Li-Ba-Ag-Al compound LiBa2Ag4Al5 (No. 38)
functional: r2SCAN
mean Bader charge (Li): 0.84 e
mean Bader charge (Ba): 1.22 e
mean Bader charge (Ag): -1.34 e
mean Bader charge (Al): 0.41 e

Fe7Co2 (P-3m1)
functional: r2SCAN
reflectance (450 nm): 51 %
reflectance (550 nm): 56 %
reflectance (633 nm): 56 %
reflectance (650 nm): 56 %

dizinc titanate (No. 74)
functional: r2SCAN shifted to the HSE06 gap
refractive index at 589 nm (along a): 2.12
refractive index at 589 nm (along b): 2.20
refractive index at 589 nm (along c): 2.28
measured: Zn2TiO4 (Fd-3m): refractive index = 2.17 (at 589 nm)

Y-Pd-In compound YPd6In5 (No. 65)
functional: r2SCAN
permittivity at 633 nm (ε1): -5.1
permittivity at 633 nm (ε2): 14

zirconium iridium silicide (Zr4Ir7Si6) (No. 229)
functional: r2SCAN
formation energy: -1.08 eV/atom

strontium calcium manganese oxide (Sr2Ca6Mn8O23) (No. 25)
functional: r2SCAN+U
calculated whole band gap of the insulating spin: 1.51 eV

TiVPtZn (F-43m)
functional: r2SCAN
reflectance (450 nm): 57 %
reflectance (550 nm): 60 %
reflectance (633 nm): 61 %
reflectance (650 nm): 60 %

Gd2Si2O7 (C2/m)
functional: r2SCAN
elastic constant (C44): 70.6 GPa
elastic constant (C55): 81.3 GPa
elastic constant (C66): 46.9 GPa
elastic constant (C15): -21.9 GPa
elastic constant (C25): 41.6 GPa
elastic constant (C35): 14.2 GPa